gas-phase adduct of NiCl2 with H2O2 preceding protonolysis to Ni(OOH)Cl and HCl, spin multiplicity 3 | ωB97X-D3(BJ) | d(H–Cl) for the bond formed by the reaction 2.25 Å | Mayer bond order for the hydrogen–chlorine bond established in the course of the reaction 0.10
clean Cu(110) single-crystal surface, ordered monolayer of the thiol C6H6S (R-SH → RS* + ½ H2, R = phenyl) | rev-vdW-DF2 (remark: this kind of calculation missed its lab check; without the metal adatoms that real thiolates bind; at one density or more, a ring has leant over, and binds through its carbons) | surface coverage that minimizes the energy per molecule (out of 3.19, 3.72 and 4.46) 3.19 molecules/nm²
interstitial H in a stack of monoclinic HfO2(010) between TiN(001) electrodes with 7.5 more O per nm², 3.9 Å inside the electrode from interface 2, 9.4×10¹³ per cm² | r²SCAN (remark: one site in one model; only metastable here; only its sign was checked against measurements) | change in electron barrier height, ΔΦ_B,n (positive = higher EWF) -0.03 eV
extra Br atom on Al3Sc(111) (Al/Sc termination) at a pre-existing Br coverage of 8.6 nm⁻², cell cross-section 1.16 nm^2 | rev-vdW-DF2 | nearest surface Al distance from adsorbate Br 2.41 Å | nearest surface Sc distance from adsorbate Br 2.75 Å
ZrSiO4 glass, reaction Si-O + H2 → Si-H + H-O of one molecule with one Si-O bond, at a representative 1.65 Å Si–O bond, with the attacked Si coordinated by 4 O, and the leaving O by 1 Si and 2 Zr at 98° and 139° to that bond | rev-vdW-DF2 on r²SCAN+rVV10 geometries (remark: the same calculation in r2SCAN+rVV10 missed its lab check on reaction energies; a learned potential made the glass; the search is unsure in glasses with a metal; the attacked bond doesn't fully break) | product-state energy with the free molecule plus empty glass as the zero of energy (negative = more stable) 1.72 eV
(110) surface of α-PdCl2, reaction Pd* + 2 Cl* + HNMe2(g) → Pd vacancy + PdCl(NMe2)(g) + HCl(g) at a top Pd atom (originally bonded to 4 Cl), 1.55 nm^2 surface supercell | HSE06-D3(BJ)//r²SCAN+rVV10 (remark: r2SCAN+rVV10 missed its lab check on which materials etch; another spin state is close in energy) | ΔE_rxn per atom removed (overall reaction) 5.60 eV
amorphous Ga-Zn-O with Ga:Zn = 5:1, O atom (neighbours Ga at 1.89 Å (which has 4 O), Ga at 1.91 Å (5 O), Ga at 2.05 Å (5 O); 2.55 Å from the defect) at an O vacancy (charge +2; the missing O was bonded to 3 Ga and 1 Zn; nearest metals Ga at 1.9 Å, Ga at 2.3 Å, Zn at 2.5 Å, Ga at 2.8 Å and Ga at 3.0 Å), broadening = 1 eV, energy calibrated to expt. ZnO peak | r²SCAN with a full core hole (remark: such values missed their lab check; a learned potential made the glass; includes a lasting rearrangement of the glass) | oxygen K-edge photoabsorption onset (defined by σ reaching 0.25 Mb) 532.59 eV | O K-edge XAS intensity-weighted average energy (IWAE, 528–548 eV) 538.47 eV | O K-edge XAS peak position (1st of 3 peaks) 534.3 eV | hν at the 2nd of 3 O K-edge absorption maxima 536.6 eV | oxygen K-edge NEXAFS peak position (3rd peak out of 3) 547.0 eV
hydroxylated wurtzite ZnO(10-10), with 3.0 terminal OH, 3.0 bridging OH and 3.0 H2O per nm², reaction O-H* + Si2Cl6 → O-Si(SiCl3)Cl2* + HCl (first ligand exchange; SiCl3 = trichlorosilyl), 1.34 nm² cell | transition-state theory on r²SCAN+rVV10 (remark: this method missed its lab check on barriers; a barrierless path may exist; a lower path may exist) | decadic logarithm of the rate per available site in 1/s, from the gas phase over the barrier, at 1 Torr and 200 °C 2.9 | decadic logarithm of the rate per available site in 1/s, from the gas phase over the barrier, at 1 Torr and 300 °C 2.4 | decadic logarithm of the rate per available site in 1/s, from the gas phase over the barrier, at 1 Torr and 400 °C 2.1
hexagonal Ti2AlN in P63/mmc, vanadium replacing aluminum | optB86b-vdW on r²SCAN geometries (remark: not checked against measurements) | dissolution energy of V with elemental bulk V and Al as reference states 1.48 eV
Ni(111) with adsorbed F2 and no other surface species or termination layer, coverage 1.20 per nm², reacted: split into 2 × F (on Ni), 1 F-F bond opened | r²SCAN+rVV10 | net Bader charge on the adsorbate's original atoms -1.38 e | ΔΦ_ads 0.34 eV | adsorbate spin magnetic moment from Hirshfeld partitioning (absolute value) 0.18 μB
a single In adatom at a close-packed step of Ir(100) | RPBE (remark: the same calculation in r2SCAN+rVV10 missed its lab check on metal adatoms) | adsorption energy at the base of the step, with respect to an isolated atom (negative means binding) -3.750 eV
amorphous In-Ga-Zn oxide (In:Ga:Zn = 5:1:6), O atom (bonded to 1 In and 2 Zn; to 2 In and 2 Zn without the defect; 1.74 Å from the defect) at an O vacancy holding two H (charge +2; as one H on metal and a hydroxyl; the missing O was bonded to 2 In and 1 Ga; nearest metals Ga at 1.8 Å, In at 2.3 Å, In at 2.4 Å, Zn at 3.4 Å and Zn at 3.7 Å) | HSE06 on r²SCAN geometries (remark: such values missed their lab check; a learned potential made the glass) | ¹⁷O quadrupole coupling C_Q (eQV_zz/h) 3.70 MHz
clean InN(000-1) 2x2, In adatom model, reaction Ga(C2H5)3(g) → Ga(C2H5)2* + C2H5* (dissociative adsorption; Ga(C2H5)2 goes to the N rest atom and C2H5 to the In adatom) at an adatom and the nearest rest atom (bare In and bare N), periodic surface cell, 1.30 nm² | HSE06-D3(BJ)//r²SCAN+rVV10 (remark: not checked against measurements) | E_ads before reaction (negative = bound) -2.80 eV | energy of the product relative to the separated reactants -3.85 eV
insertion SiCl(CH3)3(g) + GeH2(g) → CH3Si(CH3)2GeH2Cl(g) | ωB97X-D3(BJ) | length of the reacting Si–Cl bond in the first reactant 2.08 Å | Mayer's bond order for the reacting silicon-chlorine bond in the first-listed reactant 1.09 | first reactant's Hirshfeld charge on silicon 0.39 e
H-modified Al(111) (7.3 H nm⁻² added to the bare surface), recoil ejection of AlH from the surface, kick along the outward surface normal applied to AlH as a unit, 2 Al-Al and 3 Al-H surface bonds, Al 1.58 Å beneath the topmost atom, 0.83 nm² supercell, T = 0 K | RPBE on r²SCAN geometries (remark: the same calculation in r2SCAN missed its lab check on differences between elements' cohesive energies) | E_removal (neutral AlH to infinite separation, unrelaxed) 4.09 eV
amorphous Ga-Zn oxide (Ga:Zn = 2:1), Ga atom (bonded to 4 O at 1.82 to 1.92 Å) (the lower in coupling of 2 such), defect-free, quenched sample 7 | HSE06 on r²SCAN geometries (remark: such values missed their lab check; a learned potential made the glass) | gallium-71 quadrupolar coupling C_Q -15.6 MHz